DFT results

Formula & Space group & Theory & Result \\
\hline
monoclinic CaGe$_4$O$_9$ & C2 & GW (G₀W₀@r²SCAN) & computed VBM–CBM gap 6.1 eV \\
UTiCl6 & C2/m & r²SCAN+U+rVV10 & largest local spin moment inside an integration sphere 2.14 Bohr magnetons \\
Li2AgSnF8 & Cmmm & r²SCAN shifted to the HSE06 gap & computed excess of the optical onset over the energy gap 0.02 eV; photon energy hν at the 10 per micron onset of direct absorption 3.08 eV; α at 589 nm (direct transitions only) 0.00 per μm; ideal solar cell efficiency η (thickness L = 0.5 μm, direct absorption) 1.5 % \\
monoclinic La$_2$CrVS$_6$ & P2$_1$/c & r2SCAN & electron effective mass along b 2.0 m₀; electron effective mass along a direction 5° from [001] 2.3 m₀; electron effective mass at 5° from the normal to the bc plane 12 m₀ \\